Simulation summary

formula	case	functional	remark	log10(r_net / s⁻¹) per site at 150 °C, competing reactions neglected	log10(r_net / s⁻¹) per site at 250 °C, competing reactions neglected	log10(r_net / s⁻¹) per site at 350 °C, competing reactions neglected
α-cristobalite SiO2(101) with 4.9 Q³ silanols per nm²	reaction O-[C3H9Si]* + Ru(EtCp)2 → O-Ru(EtCp)* + [C3H9Si]EtCp (Ru(EtCp)2 = bis(ethylcyclopentadienyl)ruthenium) at a full inhibitor layer of (dimethylamino)trimethylsilane (bound by SiMe3(NMe2) + H* → SiC3H9* + C2H7N; 2.5 per nm²), less one molecule per cell,, 1.63 nm² cell, gas at 10 Pa	transition-state theory on ωB97M-V//r2SCAN+rVV10	not checked against measurements; a higher saddle may lie on the way; from a constrained structure, not a true saddle; the separated products may be too high; with estimated vibrations	-39.6	-32.7	-27.9